DFT results

ordered Si0.25Ge0.75S [Cm] by DFT (LDA) (remark: doubtful: it includes the strain energy of another functional's geometry) → excess enthalpy over a mechanical mixture of Cmc21 SiS and Cmc21 GeS 1.465 meV/atom